Calculated properties

| crystal | space group | system | theory | result |
|---|---|---|---|---|
| WRuNi₂ | I4/mmm | (100) surface plane, 5.4 Å thick layer | DFT (r2SCAN) | work function 4.60 eV |
| In₄GaAsSb₄ | I4̄m2 | (100) surface plane, 9.0 Å thick layer | vdW-DF-cx | ionization energy 4.50 eV |
| ZrIrCuAl | F4̄3m | (110) surface plane, 8.9 Å thick layer | DFT-PBEsol | calculated band gap 0.00 eV |
| Pt₂Pd₄B | Fddd | - | DFT (r2SCAN) | density of states within about 0.4 eV of the Fermi level 0.914 states/eV per atom |